| crystal | symmetry | case | functional | remark | result | experimental value |
|---|---|---|---|---|---|---|
| monoclinic ordered In0.5Al0.5As0.75Sb0.25 | Pm | - | PET-MAD-S 1.6 (machine-learned potential) | - | E_f -0.39 eV per atom | - |
| tetragonal AlCoPt | I4mm | (100)-oriented surface, slab thickness = 4.1 Å | GGA-PBEsol | - | mean nearest-neighbour distance 2.416 Å; film thickness t from the outermost nuclear positions 3.211 Å; shortest interatomic distance 2.106 Å | - |
| TaNb3Si4C8 | I-4m2 | - | PET-OMat-S (machine-learned potential) | - | K0 184 GPa | - |
| ε-tantalum nitride | P-62m | (10-10)-oriented surface, slab thickness = 7.5 Å | PET-OMAD-S (machine-learned potential) | - | γ_surf 2.51 J/m2 | - |
| trigonal SnSi2CGe2 | P3m1 | (11-20)-oriented surface, slab thickness = 7.6 Å | r²SCAN | - | γ_surf 1.25 J/m2 | - |
| Cr3Si-type OsMo3 | - | neutral molybdenum vacancy defect (Vac_{Mo}), 32 atoms per supercell | r²SCAN+D3(BJ)-ATM | - | DOS within ~0.4 eV of EF 0.883 states/eV per atom | - |
| Ga2PAs | Pmn21 | - | DFT-LDA | - | cell volume per atom 20.9 Å^3/atom | - |
| Al2GeI2 | - | substitutional antimony impurity at the germanium site (Sb_{Ge}) in a sheet, 1/7 substitution | GGA-PBE | - | DOS within ~0.4 eV of EF 0.234 states/eV per atom | - |
| β-manganese monoboride | - | (001)-oriented surface, slab thickness = 4.1 Å | r²SCAN | doubtful: it includes the strain energy of another functional's geometry | γ_surf 3.40 J/m2 | - |
| TaNb3N4 | C2 | - | r²SCAN | doubtful | harmonic average of the effective mass of holes over crystal directions 0.187 m0 | - |
| monoclinic Cu2Na2TeO6 | C2/m | substitutional vanadium impurity at the tellurium site, 1/4 substitution | r²SCAN | doubtful: it includes the strain energy of another functional's geometry | energy of substitution -3.08 eV | - |
| In3Ga2P3As2 | Cm | - | GGA-PBE | - | lowest zone-center optical phonon frequency (negative if imaginary) 48.66 1/cm | - |
| GaB3N2P2 | Cm | - | PBE+D3(BJ) | - | lattice constant a 11.36 Å; cell parameter along the b axis 3.041 Å; unit-cell edge length c 5.310 Å | - |
| tetragonal ordered CoGa0.5Al0.5 | P4/mmm | (110)-oriented surface, slab thickness = 10.1 Å | GGA-PBE | - | work function φ 4.85 eV | - |
| tetragonal Y3LaP4 | I4/mmm | - | vdW-DF-C09 | - | DOS within ~0.4 eV of EF 0.132 states/eV per atom | - |
| orthorhombic MoWTaTi | Cmm2 | - | EAM (force field) | - | Hill-averaged shear modulus GH 86.23 GPa; Young's modulus (Voigt–Reuss–Hill average) 226.4 GPa; νH 0.313; longitudinal acoustic velocity (polycrystalline average) 5.001 km s⁻¹; shear sound speed (polycrystalline) 2.611 km s⁻¹; Debye temperature derived from elastic moduli 340.3 K | - |
| tetragonal Co3Ru3TiTa | P4mm | - | r²SCAN | - | cell volume per atom 12.9 Å^3/atom | - |
| orthorhombic WTaN2 | Pmm2 | substitutional carbon impurity at the nitrogen site (C_{N}) (next to 4 Ta and 2 W), 1/16 substitution | GGA-PBEsol | - | energy of substitution 0.34 eV | - |
| tetragonal ordered Rb0.5K0.5Cl | P4/mmm | (110)-oriented surface, slab thickness = 16.4 Å | r²SCAN+SOC | doubtful: it includes the strain energy of another functional's geometry | γ_surf 0.13 J/m2 | - |
| K3NaAu8 | P3m1 | - | PBE+D3 | doubtful: it includes the strain energy of another functional's geometry | energy relative to the composition-weighted average of KAu2 and NaAu2 in their P63/mmc forms 6.368 meV atom⁻¹ | - |
| SrZrAg2Ga2 | Imm2 | (100) surface, 8.6 Å film | GGA-PBE | - | DOS within ~0.2 eV of EF 0.786 states/eV per atom | - |
| monoclinic AsSbS3 | C2/m | - | HSE | - | calculated largest gap near EF 1.452 eV; calculated HOMO-LUMO gap 1.452 eV | AsSbS3 (amorphous): optical gap 1.93 eV (film, 298 K, indirect allowed Tauc fit, as-prepared, optical transmission) |
| anhydrite (calcium sulfate) | Cmcm | (001)-oriented surface, slab thickness = 14.0 Å | HSE | - | calculated Eg 7.23 eV | - |
| hexagonal Bi3Th5 | P63/mcm | - | r²SCAN | - | DOS within ~0.4 eV of EF 1.109 states/eV per atom | - |